Calculated properties

orthorhombic osmium ditelluride (Pnnm) was studied in r²SCAN+rVV10, where its density equals 10.73 g/cm³, its energy above competing phases equals -153 meV/atom and its cohesive energy equals 4.69 eV/atom.
2H-NbTe2 (P63/mmc) (no spin) was studied in r²SCAN+rVV10, where its density equals 7.21 g/cm³, its cohesive energy equals 4.46 eV/atom and its states at Fermi level equals 0.911 per eV per atom. In the lab, NbTe2 (hexagonal) shows a density of 7.6 g/cm³ (298 K).
Within DFT-r2SCAN, hexagonal cobalt platinum nitride (Co2PtN) (P6_3/mmc) (nonmagnetic calculation) is found to have a density of 12.97 g/cm³, a cohesive energy of 4.85 eV/atom and a states at Fermi level of 0.575 per eV per atom.
monoclinic zirconium oxide (Zr3O) (C2/m) was studied in DFT-r2SCAN, where its density equals 6.71 g/cm³, its energy above competing phases equals 114 meV/atom, its cohesive energy equals 6.38 eV/atom and its states at Fermi level equals 0.68 per eV per atom.
orthorhombic intermetallic HfAu3 (Pmmn) was studied in DFT-r2SCAN, where its density equals 17.78 g/cm³, its energy above competing phases equals -11 meV/atom, its cohesive energy equals 4.66 eV/atom and its states at Fermi level equals 0.41 per eV per atom.
Sn3WO6 (R-3m) was studied in DFT-r2SCAN, where its density equals 4.91 g/cm³, its energy above competing phases equals 145 meV/atom and its cohesive energy equals 5.11 eV/atom.
Within r²SCAN+rVV10, Li3TlTiSe4 (Pnma) is found to have a density of 4.23 g/cm³, an energy above competing phases of 38 meV/atom and a cohesive energy of 3.73 eV/atom.
TiFeSb (P4/nmm) was studied in DFT-r2SCAN, where its density equals 7.03 g/cm³, its energy above competing phases equals 51 meV/atom, its cohesive energy equals 4.28 eV/atom and its states at Fermi level equals 0.44 per eV per atom.
Within DFT-r2SCAN, trigonal GaZr2NS2 (P-3m1) is found to have a density of 5.32 g/cm³, an energy above competing phases of 199 meV/atom, a cohesive energy of 5.56 eV/atom and a states at Fermi level of 0.14 per eV per atom.
Er2MnN3 (Immm) was studied in DFT-r2SCAN, where its density equals 9.62 g/cm³ and its energy above competing phases equals 44 meV/atom.
Within DFT-r2SCAN, monoclinic Ca2Mg3H2Si2O8 (P2_1/c) is found to have a density of 2.82 g/cm³, an energy above competing phases of 13 meV/atom and a cohesive energy of 5.40 eV/atom.
rhombohedral AuIn31P31I (R3m) was studied in r²SCAN+rVV10, where its density equals 4.89 g/cm³, its energy above competing phases equals 23 meV/atom and its cohesive energy equals 3.41 eV/atom.
Within DFT-PBEsol, cubic magnesium palladium telluride (MgPdTe) (F-43m) is found to have a density of 6.78 g/cm³, an energy above competing phases of -23 meV/atom and a states at Fermi level of 0.07 per eV per atom.
tetragonal Y2MgAs2Te (P4/nmm) was studied in r²SCAN+rVV10, where its density equals 5.32 g/cm³, its energy above competing phases equals 33 meV/atom, its cohesive energy equals 4.72 eV/atom and its states at Fermi level equals 0.03 per eV per atom.
Cd20PdSe21 (C2/m) was studied in DFT-HSE06, where its density equals 6.88 g/cm³ and its energy above competing phases equals 163 meV/atom.
Within DFT-r2SCAN, Mg8TiHg7 (P4/mmm) is found to have a density of 8.44 g/cm³, an energy above competing phases of 46 meV/atom, a cohesive energy of 1.52 eV/atom and a states at Fermi level of 0.25 per eV per atom.
triclinic GdBi17As6Te17S (P1) was studied in r²SCAN+rVV10, where its density equals 7.54 g/cm³, its energy above competing phases equals 107 meV/atom and its cohesive energy equals 2.87 eV/atom.
Li8Ti16B40H2Cl (R-3m) was studied in DFT-r2SCAN, where its density equals 3.51 g/cm³, its energy above competing phases equals 31 meV/atom, its cohesive energy equals 6.00 eV/atom and its states at Fermi level equals 0.15 per eV per atom.
trigonal intermetallic ScNbBi2 (P-3m1) was studied in r²SCAN+rVV10, where its density equals 8.96 g/cm³, its energy above competing phases equals 203 meV/atom, its cohesive energy equals 4.28 eV/atom and its states at Fermi level equals 0.32 per eV per atom.
monoclinic BiSbO2S (P2_1/m) was studied in r²SCAN+D4, where its density equals 6.56 g/cm³ and its energy above competing phases equals 30 meV/atom.
monoclinic sodium lithium bismuth oxide (Na2LiBiO4) (P2/c) was studied in r²SCAN+rVV10, where its density equals 5.67 g/cm³, its energy above competing phases equals 5 meV/atom and its cohesive energy equals 3.85 eV/atom.
KFe12Sb6 (P-31m) was studied in DFT-r2SCAN, where its density equals 7.05 g/cm³, its cohesive energy equals 3.79 eV/atom and its states at Fermi level equals 0.649 per eV per atom.
tetragonal Sc4Te4Se (I4/m) was studied in DFT-r2SCAN, where its density equals 5.33 g/cm³, its energy above competing phases equals 55 meV/atom, its cohesive energy equals 4.57 eV/atom and its states at Fermi level equals 0.61 per eV per atom.
tetragonal indium gallium aluminum arsenide (In3Ga4Al5As12) (I-4) was studied in DFT-r2SCAN, where its density equals 4.76 g/cm³, its energy above competing phases equals 10 meV/atom and its cohesive energy equals 3.46 eV/atom.